Simulation summary

strontium niobium sulfide (SrNb3S6) (space group P6_3/mcm)
functional: r²SCAN
first-neighbor distance r(Nb–S): 2.48 angstrom
first-neighbor distance r(Sr–S): 2.96 angstrom

La2CoCuC (space group P4/mmm)
functional: r²SCAN
main component Vzz of the EFG tensor at C: -2.98 ×10²¹ V/m²
asymmetry parameter of the electric field gradient at C: 0.00